Task: estimate the r²SCAN result for Mg substituting for Ni in BaNiO3 (P63mc) (1 in 6) (remark: doubtful).
Answer: substitution energy E_sub -0.15 eV

Task: estimate the PET-OMat-S (machine-learned potential) result for Zn substituting for Pt in MoPt4 (C2/m) (1 in 24).
Answer: substitution energy E_sub -0.46 eV